First-principles data

[r2SCAN] AmOBr, yttrium-for-americium substitution (YAm) in a sheet, 12.5% Y substitution (remark: doubtful): work function Φ = 5.25 eV
[PBEsol] Mg2YIn3 (Cmmm), (100) surface, 6.8 Å film: work function Φ = 3.70 eV
[GAM] TiWNi2Si2 (P2_1/m, monoclinic), (010) surface, 7.2 Å thick layer: work function Φ = 4.44 eV
[r²SCAN+rVV10] ZrNiAuAl (P-3m1, trigonal), (10-10) surface, 14.7 Å thick layer: work function Φ = 3.89 eV
[r2SCAN] Ta5W (Cmmm, orthorhombic), (010) surface, 6.9 Å thick layer: work function Φ = 4.86 eV
[PBEsol] BaAu2 (I4_1/amd, tetragonal), (110) surface, 7.8 Å thick layer: work function Φ = 2.91 eV
[HISS] Sc5SbTe4 (I4/m), (100) surface, 9.2 Å film: work function Φ = 3.07 eV
[r2SCAN] IrZn2Ge, (0001) slab, approximately 8 Å thick, indexed in the ordered unit cell, with Hg on the outermost Zn sites: work function Φ = 5.22 eV
[r2SCAN] MnAu2Zn (Fm-3m, cubic), (110) surface, 6.6 Å thick layer: work function Φ = 4.53 eV
[r²SCAN+SOC] RhPtPd2Ga2 (Pmc21), (110) surface, 7.2 Å film: work function Φ = 4.73 eV
[HSE06] Sr2CuO2ClBr (I4mm), (100) surface, 3.9 Å film (remark: doubtful): work function Φ = 5.16 eV
[vdW-DF3-opt2] MgYPdAu, (110) slab, about 12 Å thick, with zinc in place of the outermost gold: work function Φ = 3.60 eV